compound; symmetry; theory; result
SrCrCoP2; I-4m2; r²SCAN; energy of formation -0.83 eV/atom
SrRhV2O8; P-3m1; r²SCAN; "width of hyperbolic range 0.31 eV; mean interband ε2 from 800 to 2500 nm 1.6"
LiCrZrS4; Imma; r²SCAN shifted to the HSE06 gap; "calculated onset above band gap 0.05 eV; onset of direct absorption at 10 per μm 2.49 eV; direct absorption at 589 nm 3.0 per μm; efficiency of an ideal solar cell 0.5 μm thick by direct absorption 22.8 %"
K2Cu3RuF12; R-3m; r²SCAN+U; calculated band gap 0.75 eV
C9H18N4O6; P1; HSE; "calculated least direct gap 6.31 eV; calculated band gap with spin-orbit coupling 6.25 eV"
HfAuZn; P-6m2; r²SCAN; "absorption of a small sphere in water (400 to 700 nm) 16 μm²/μm³; absorption of a small sphere in water (700 to 1350 nm) 6.2 μm²/μm³"
ScCoAs; Pnma; r²SCAN; "quadrupole coupling size (Co) 45.1 MHz; highest NQR line (Co) 9.23 MHz; field gradient Vzz (As) 4.25 ×10²¹ V/m²; field gradient's asymmetry (As) 0.21; quadrupole coupling size (As) 31.9 MHz; highest NQR line (As) 16.1 MHz"
NaGdFeH6; F-43m; r²SCAN; mean electron mass 1.20 m_e
Sr2Mg4Sn3Bi; P-4m2; r²SCAN; mean interband ε2 from 800 to 2500 nm 6.6
UOBr; R-3m; r²SCAN+rVV10; "field gradient Vzz (O) 0.20 ×10²¹ V/m²; field gradient's asymmetry (O) 0.00; quadrupole coupling size (O) 0.126 MHz; highest NQR line (O) 0.038 MHz; field gradient Vzz (Br) 2.48 ×10²¹ V/m²; field gradient's asymmetry (Br) 0.00"
LaMg2AuGe; I4mm; r²SCAN; "electrons per atom (filled shells, La 5d) 2.2; band centre from the Fermi level (filled shells, La 5d) -2.20 eV; electrons per atom (filled shells, La 4f) 0.2; band centre from the Fermi level (filled shells, La 4f) -1.61 eV; electrons per atom (filled shells, Au 5d) 9.7; band centre from the Fermi level (filled shells, Au 5d) -5.07 eV"
LaMg2Sn; P4/mmm; r²SCAN; "permittivity at 633 nm (ε1) -5.6; permittivity at 633 nm (ε2) 27"